First-principles data

At the optB88-vdW on rev-vdW-DF2 geometries level, an ordered monolayer of the thiol C8H18S (R-SH → RS* + H*, R = octyl, H* on a surface anion) on pristine (-111) facet of monoclinic-phase HfO2 (2.29 × 10¹⁴ molecules/cm², 1 per cell) (remark: this kind of calculation missed its lab check; such changes were mostly too negative) shows a coating-induced vacuum level shift without band bending of -0.88 eV.

At the rev-vdW-DF2//r2SCAN+rVV10 level, tetrakis(dimethylamido)hafnium adsorbed on a full inhibitor layer of butanal (bound by butanal → C4H7O* + ½ H2; 3.8 per nm²), less one molecule per cell, on bare Ru(0001) (1.57 nm² cell) (remark: not checked against measurements) shows a molecular E_ads, negative for exothermic adsorption of -0.55 eV.

At the HSE06 on r2SCAN geometries level, an O atom (bonded to 2 In and 1 Ga; to 2 In and 2 Ga without the defect; 2.62 Å from the defect) at an O vacancy (charge 0; the missing O was bonded to 3 Ga; nearest metals Ga at 1.7 Å, Ga at 1.9 Å, Ga at 2.4 Å, Ga at 2.8 Å and Zn at 3.3 Å) in InGaZnO4 quenched into the amorphous state at 3 K ps⁻¹ (remark: such values missed their lab check; a learned potential made the glass) shows an oxygen-17 quadrupolar coupling C_Q of 3.82 MHz.

According to r²SCAN, an ordered alloy with Sc substituting for 1 of 2 Al atoms in aluminium nitride (space group #186) (WZ, AlScN2 cell, P3m1, net charge 0, full Sc (0001) planes, pure shear on the (10-10)[-12-10] slip system, other σij relaxed) has a Cauchy shear stress at 17.5% shear strain of 8.35 GPa, a Cauchy shear stress at 19.2% shear strain of 8.02 GPa and a Cauchy shear stress at 21% shear strain of 7.30 GPa.

According to r2SCAN+rVV10, a short-circuited capacitor of tetragonal P4mm PbTiO3(001) with Co-terminated CoAl(001) electrodes (thickness 17 cation planes, terminated by PbO, CoAl in the CsCl structure strained to match the ferroelectric, abrupt junctions, single-domain state) (remark: not checked against measurements) has a minimum principal strain of the electrode matched to the film (tensile positive) of -2.6 % and a first principal strain ε1 of the electrode lattice-matched to the film (tension positive) of -2.6 %.

At the r2SCAN on r2SCAN+rVV10 geometries level, a C atom (bonded to 2 O and C, and to O of the surface) of intact adsorbed acetic acid on hydroxylated wurtzite ZnO(0001), with 5.6 bridging OH per nm² (coverage 0.92 per nm²) (remark: the slab has an unscreened polarization field; at best metastable, as a reacted form is lower; a bond of the surface opens) shows a ground-state Bader charge of C of 1.60 e, a Bader charge on C in the core-hole state, including the charge of the hole of 0.44 e and an adsorbate's uptake of Bader electrons in response to core ionisation (overstates the charge transfer) of 0.65.

At the one-shot HSE06 on r2SCAN+rVV10 orbitals and geometries level, a self-supporting (101)-cut sheet of tetragonal anatase (I41/amd) TiO2 made up of 4 layers of cations (bare surfaces) (remark: not checked against measurements; one-shot gaps come out too wide in this compound; the k-mesh can miss a band edge) shows an electron affinity measured from the bulk EC to the mean of the two surface vacuum levels of 4.38 eV.

At the r2SCAN+rVV10 level, a surface Si atom (bonded to H and 2 Si, and to O of the adsorbate; 1.6 Å below the adsorbate-free surface's top heavy atom) beside reacted MoO2Cl2 (split into Cl2MoO (on N) and O (on Si)) on Si(100)-(2×1), with one NH2 and one H on each dimer, and every NH2 on the same side of the row (coverage 0.85 per nm²) (remark: other products may be lower) shows a d(Si–H) of 1.49 Å, a d_min(Si–Si) of 2.35 Å, a longest Si–Si bond of 2.36 Å and a d(Si–O_ads) of 1.67 Å.

At the one-shot HSE06 on r2SCAN+rVV10 orbitals and geometries level, an unsupported 6-cation-layer slab model of the (11-20) surface of α-Al2O3 (corundum, R-3c) (indexed with a = 4.8 Å, b = 4.8 Å, c = 13.0 Å, 2 × (O → NH) per 36 Å² on each surface) (remark: not checked against measurements; sensitive to the arrangement of H) shows an ionisation energy change ΔIE from the bare film (bulk band-edge reference, two-face average) of -2.19 eV.

According to transition-state theory on optB88-vdW//r2SCAN+rVV10, the reaction MoF6 → MoF5* + F* (with one of the surface's O pulled off it and onto the Mo in the product's settled form) on a-Ta2O5 with an OH site density of 4.7 sites/nm² (surface cell area 1.27 nm², p = 10 Pa) (remark: r2SCAN+rVV10 missed its lab check on sticking probabilities; includes a surface proton's move; one patch of a glass that a learned potential made; the product can fall back, so it assumes a further step that takes 1 s; the slab has a lower form; with estimated vibrations) has a log10 of the net turnover frequency in s⁻¹ at 150 °C, neglecting competing reactions of 3.4, a log10 of the net turnover frequency in s⁻¹ at 250 °C, neglecting competing reactions of 2.3, a log10 of the net turnover frequency in s⁻¹ at 350 °C, neglecting competing reactions of -0.2 and a log10 of the net turnover frequency in s⁻¹ at 450 °C, neglecting competing reactions of -2.1.

At the PBEsol ΔSCF on r2SCAN geometries level, antisite Si on the N sublattice in beta-trisilicon tetranitride (charge -1, on the N site with 3 Si at 1.73 to 1.74 Å, atom: N with 3 Si at 1.69 to 1.77 Å, 2.8 Å from the defect) (remark: such values missed their lab check) shows a ΔEB(N 1s) relative to the same site in the perfect lattice of -1.03 eV and a N 1s core-level binding energy shift relative to the average over N sites in the perfect crystal of -0.94 eV.

At the harmonic transition-state theory on optB88-vdW//rev-vdW-DF2 level, the step MoO2Cl2* + Zn* → MoO2Cl* + ZnCl* on Mo(110) with a preadsorbed Zn coverage of 14.3 nm⁻² (in-plane cell area 1.12 nm²) (remark: the same calculation in rev-vdW-DF2 missed its lab check on clean surfaces' barriers; the barrier may be too low, as DFT didn't follow the whole path; DFT didn't follow the whole path; may be too fast, as any rise to the separated fragments isn't counted) shows a log₁₀(k1/s⁻¹), forward step, per site with θ = 1 for each adsorbed reactant, T = 200 °C of 11.4, a log₁₀(k1/s⁻¹), forward step, per site with θ = 1 for each adsorbed reactant, T = 300 °C of 11.5 and a log₁₀(k1/s⁻¹), forward step, per site with θ = 1 for each adsorbed reactant, T = 400 °C of 11.6.